{"formula": "HgCdSe2", "sg": "P-4m2, tetragonal", "xc": "HSEsol", "calculated lowest direct band-gap energy E_dir [eV]": 0.617}
{"formula": "Zn2Pb3S3Se2", "sg": "R3m, rhombohedral", "xc": "DFT-LDA", "calculated lowest direct band-gap energy E_dir [eV]": 0.998}
{"formula": "scandium tantalate", "sg": "P-4m2, tetragonal", "xc": "HSE", "calculated lowest direct band-gap energy E_dir [eV]": 4.287}
{"formula": "SnGe3Si2N8", "sg": "Pm", "case": "+1.6% biaxial strain in the (001) plane, other dimensions held", "xc": "HSE06@PBE", "calculated lowest direct band-gap energy E_dir [eV]": 3.387}